Calculated properties

- β-Si3N4(0001) with surface group densities of 6.0 nm⁻² for OH and 6.0 nm⁻² for NH, etch step (*N)2(*NH)Si(OH) + HF(g) → (*N)2SiF(OH)···*NH2 (HF adding across the Si-N back bond (to *NH)), 1.50 nm² cell: r²SCAN+rVV10 (remark: the surface is metastable, as it has a lower form) interatomic distance between the newly bonded Si and F atoms in the product 1.74 Å, interatomic distance between the newly bonded N and H atoms in the product 1.03 Å
- Si(100)-(2×1):F with one F on each dimer atom, etch step (*Ge)(*Si)(*SiF)SiF + F2(g) → (*Ge)(*Si)SiF2 + *SiF2 (F2 breaking the Si-Si dimer bond; Ge in place of one of the site's Si neighbours), 1.18 nm² cell: r²SCAN+rVV10 length of the new Si-F bond in the product (shorter of two) 1.58 Å, length of the new Si-F bond in the product (longer of two) 1.58 Å
- amorphous SiO2 with a surface OH concentration of 4.1 × 10¹⁴ cm⁻², etch step (*O)2SiF2 + HF(g) + HF(g) → (*O)SiF3 + *OH + HF(g) (HF breaking the Si-O back bond, with a second HF as the proton's relay), at a site where one Si atom starts bonded to F at 1.58, F at 1.58, O at 1.59, O at 1.61 Å, 1.45 nm² cell: r²SCAN+rVV10 (remark: one patch of a glass that a learned potential made; one site of one small amorphous model; the reference surface relaxed to a lower form; the surface is metastable, as it has a lower form) new silicon–fluorine bond length in the product 1.58 Å, new oxygen–hydrogen bond length in the product 0.96 Å
- amorphous Si2N2O with NH2, OH and NH surface densities of 1.7, 3.4 and 3.4 nm⁻², respectively, etch step (*NH)2(*O)SiF + HF(g) + H2O(g) → (*NH)2SiF2 + *OH + H2O(g) (HF breaking the Si-O back bond, with H2O as the proton's relay), at the Si that starts bonded to F at 1.59, O at 1.64, N at 1.69 and N at 1.71 Å, whose 1.64 Å bond breaks, 1.18 nm² cell: r²SCAN+rVV10 (remark: its edge-sharing tetrahedra may be unusually reactive; one patch of a glass that a learned potential made; one site of one small amorphous model; the surface is metastable, as it has a lower form) interatomic distance between the newly bonded Si and F atoms in the product 1.59 Å, interatomic distance between the newly bonded O and H atoms in the product 0.98 Å
- (2×1) Si0.5Ge0.5(100) with one fluorine atom chemisorbed on each atom of the surface dimers, etch step (*Ge)(*GeF)(*Si)SiF + HF(g) → (*GeF)(*Si)SiF2 + *GeH (HF breaking the Si-Ge back bond), at the Si that starts bonded to F at 1.59, Si at 2.35, Ge at 2.39 and Ge at 2.47 Å, whose 2.39 Å bond breaks, 1.22 nm² cell: r²SCAN+rVV10 (remark: one random arrangement of the alloy) interatomic distance between the newly bonded Si and F atoms in the product 1.59 Å, interatomic distance between the newly bonded Ge and H atoms in the product 1.53 Å